DFT results

We ran HSE06 on Ba2Bi2O2Se3 [C2/m, #12] and found that its electronic dielectric constant is 7.89, its real part of the refractive index is 2.81, its Δn is 1.014, its below-gap reflectance is 0.226 and its electronic polarizability αe is 39.4 Å³ per formula unit.